DFT results

At the r²SCAN+rVV10 level, the (100) surface of Be4As2S (I-4m2) shows a surface energy of 0.8 J/m2. At the r²SCAN+rVV10 level, InSnSiN3 (P6_3, hexagonal) shows a V/N of 15 Å^3/atom. At the the RPA on the volume (on r²SCAN's orbitals) level, Cs2SnI4Cl2 (I4/mmm, tetragonal) shows a RPA equilibrium volume of 39.60 Å^3/atom. According to r²SCAN+rVV10, CaPbMgSnTe4 (Pmmm) has a bulk modulus of 46 GPa.